Crystal; System; Method; Remark; Result
non-crystalline In-Ga oxide of metal composition In:Ga = 1:5; "Ga atom (neighbours O at 1.81, 1.83, 1.83 and 1.88 Å; nearest metal Ga at 2.99 Å; 2.67 Å from the defect) at interstitial H (charge +1; as a hydroxyl; nearest metals Ga at 2.4 Å, Ga at 2.5 Å, Ga at 2.7 Å, Ga at 2.7 Å and In at 3.5 Å)"; LAK on r2SCAN geometries; "such values missed their lab check; a learned potential made the glass; includes a lasting rearrangement of the glass"; "⁷¹Ga NMR quadrupolar coupling parameter C_Q 10.7 MHz; η (EFG) 0.85"
amorphous In-Ga-Zn oxide (In:Ga:Zn = 1:4:1); "Ga atom (bonded to 4 O; 3.57 Å from the defect) at an O vacancy (charge 0; the missing O was bonded to 1 In, 1 Ga and 1 Zn; nearest metals Ga at 1.5 Å, In at 1.8 Å, Zn at 2.5 Å, Ga at 3.3 Å and Ga at 3.5 Å)"; r2SCAN; "such values missed their lab check; a learned potential made the glass"; "⁷¹Ga NMR quadrupolar coupling parameter C_Q 27.1 MHz; η (EFG) 0.59"
Ga2O3 in the amorphous state; "Ga atom (bonded to 4 O; to 5 O without the defect; 2.46 Å from the defect) at interstitial H (charge +1; as a hydroxyl; nearest metals Ga at 2.4 Å, Ga at 2.5 Å, Ga at 2.7 Å, Ga at 3.0 Å and Ga at 3.5 Å)"; HSE06 on r2SCAN geometries; "such values missed their lab check; a learned potential made the glass; includes a lasting rearrangement of the glass"; ⁷¹Ga NMR quadrupolar coupling parameter C_Q 24.3 MHz
non-crystalline Ga-Zn oxide of metal composition Ga:Zn = 5:1; "Ga atom (bonded to 4 O; 3.32 Å from the defect) at an O vacancy holding one H (charge +1; as H on metal; the missing O was bonded to 3 Ga; nearest metals Ga at 1.7 Å, Ga at 1.8 Å, Ga at 2.6 Å, Ga at 3.3 Å and Ga at 3.4 Å)"; LAK on r2SCAN geometries; "such values missed their lab check; a learned potential made the glass; includes a lasting rearrangement of the glass"; ⁷¹Ga NMR quadrupolar coupling parameter C_Q 26.1 MHz